Simulation summary

At the r2SCAN meta-GGA level, Na4Mg2SeS3 (Fmm2) shows a lattice constant a of 8.864 Å, a lattice constant b of 8.873 Å, a lattice constant c of 12.88 Å, a density of 2.071 g/cm³ and a mean distance to the nearest neighbour of 2.638 Å.

According to r²SCAN+D4, HAsTe3 (R-3, No. 148) (under 0.5 GPa pressure) has a density of states within about 0.2 eV of the Fermi level of 0.435 states/eV per atom.

At the DFT (PBE) level, Ta11V2Co13 (R-3m, No. 166) shows a lattice constant a of 4.883 Å and a lattice constant c of 51.66 Å.

According to DFT (PBE), GaIn2BSb4 (Pm) has a density of 5.546 g/cm³, a mean distance to the nearest neighbour of 2.551 Å, a lattice constant a of 7.279 Å, a lattice constant b of 4.333 Å, a lattice constant c of 7.568 Å and a β of the conventional cell of 90.06 °.

At the MACE-MPA-0 (machine-learned potential) level, Ga2Al3Sb4As (R3m, No. 160) (remark: without LO-TO splitting) shows a top optical phonon of 323 cm-1.

According to DFT (PBEsol), Cd3Zn3S5Se (P3m1, No. 156) has an energy of formation of -0.66 eV/atom.

According to PBE+U, Li6MnNi2O6 (C2/c) has an energy of formation of -1.78 eV/atom.

According to PET-MAD-S 1.6 (machine-learned potential), CdZnO2 (P3m1) (-1% biaxial strain in the (0001) plane) has an energy relative to the unstrained cell of 1.263 meV/atom and a mean in-plane stress, positive in tension of -1.486 GPa.

At the PET-OMAD-S+D3(BJ) (machine-learned potential) level, ordered WSe1.75Te0.25 (P3m1, No. 156) (-1% biaxial strain parallel to (0001)) shows a volume of 19.0 Å³/atom.

At the DFT (PBEsol) level, ordered PbS0.6Se0.4 (R-3m, No. 166) (+1.5% biaxial strain parallel to (0001)) shows a lattice constant a of 4.289 Å, a lattice constant c of 50.89 Å, a density of 7.926 g/cm³, a mean distance to the nearest neighbour of 2.993 Å, a shortest distance from Se to its first shell of neighbours of 3.046 Å and a longest distance from Se to its first shell of neighbours of 3.049 Å.

According to r2SCAN meta-GGA, B2 W0.5Mo0.5 (Pm-3m, No. 221) has a density of states within about 0.2 eV of the Fermi level of 0.469 states/eV per atom, a mean Fermi velocity of 6.656 10⁵ m/s, a shear modulus (Hill average) of 145.4 GPa, a Young's modulus (Hill average) of 376.2 GPa, an elastic constant C11 of 538.3 GPa and an elastic constant C12 of 187.2 GPa.

At the DFT (PBEsol) level, Ag2LiScCl6 (Fm-3m) shows a hole mass (harmonic mean over directions) of 1.359 m_e.

At the DFT (PBE) level, MgSnSTe (P4/mmm) (at 0.5 GPa) shows a volume of 25.8 Å³/atom.

According to DFT-LDA, VO (I-4m2, No. 119) has a density of 5.601 g/cm³, a mean distance to the nearest neighbour of 1.922 Å, a lattice constant a of 2.687 Å, a lattice constant c of 5.496 Å and a mean distance from the V site to its 4 nearest neighbours of 1.922 Å. In experiments on VO (rock salt, Fm-3m), the density is 5.55 g/cm³ (298.15 K, highly defective lattice, about 15% below X-ray density, pyknometry).

According to PBEsol+D3(BJ), a 2D sheet of GaN has an electron affinity of 3.03 eV.

According to SevenNet-l3i5 (machine-learned potential), Ba2SnNbO6 (P4/mmm, No. 123) has an elastic constant C44 of 71.03 GPa, a Poisson's ratio (Hill average) of 0.254, a longitudinal speed of sound in a polycrystal of 6.016 km/s, a transverse speed of sound in a polycrystal of 3.457 km/s and an elastic Debye temperature of 466.7 K.

According to PBE+D3(BJ), ZnSiN2 (R3m) (remark: without LO-TO splitting) has a top optical phonon of 1006 cm-1.

At the DFT (PBE) level, a 2D sheet of W2Mo2S7Se (remark: doubtful) shows an ionization energy of 5.64 eV.

According to DFT (PBEsol), ordered Ga0.5Al0.5N (R-3m, No. 166) (+2% biaxial strain parallel to (0001)) has a static permittivity of 37.8.

At the SevenNet-0 (machine-learned potential) level, Ir2NiRuAl4 (Cmmm, No. 65) shows a bulk modulus of 201 GPa.

According to DFT (PBEsol), ordered AlAs0.5Sb0.5 (Cm, No. 8) (+1.6% biaxial strain parallel to (100)) has an energy relative to the unstrained cell of 5.145 meV/atom and a mean in-plane stress, positive in tension of 1.975 GPa.

At the PET-OMAD-S (machine-learned potential) level, Hf2SnSiO8 (I-4m2) (+3% biaxial strain in the (001) plane) shows a volume of 12.3 Å³/atom.

According to DFT (PBEsol), Zr4Co7Ge6 (Im-3m, No. 229) has an energy of formation of -0.70 eV/atom.

At the PET-OMAD-S (machine-learned potential) level, NbTe4 (P4/mcc) shows an energy of formation of -0.34 eV/atom.

At the DFT (PBEsol) level, BaSb2O6 (P-31m) (-2.4% biaxial strain in the (11-20) plane) shows a strain normal to the (11-20) plane of 1.943 %.

At the DFT (PBE) level, NiSe (P42/mmc, No. 131) shows a lowest optical phonon at the zone centre (negative if imaginary) of 145.4 cm⁻¹.

According to DFT (PBEsol), Co3Ni5Ge2Si2 (P3m1, No. 156) (lattice fixed to that of Pt3Ni5Ge2Si2) has a density of states within about 0.4 eV of the Fermi level of 0.824 states/eV per atom.

At the PBE+U level, CsRb2Ni2F7 (I4/mmm, No. 139) shows a net moment of 0.00 μB/atom.

According to PET-OMAD-S (machine-learned potential), hexagonal Na3Sb (P63/mmc, No. 194) (+0.8% biaxial strain parallel to (0001)) has a lowest optical phonon at the zone centre (negative if imaginary) of 44.62 cm⁻¹.

At the DFT (PBE) level, ordered Ta0.25Nb0.75 (Pm-3n, No. 223) (lattice fixed to that of TaMo3) shows a density of states within about 0.2 eV of the Fermi level of 1.286 states/eV per atom.

At the DFT (PBE) level, Mn4Co8Ga3Si (R-3m, No. 166) shows an energy of formation of -0.29 eV/atom.

At the vdW-DF level, Co2AgCu2 (R-3m, No. 166) shows a density of states within about 0.2 eV of the Fermi level of 0.550 states/eV per atom, a spin polarisation near the Fermi level of -46.81 % and a largest spin moment on one atom of 1.586 μB.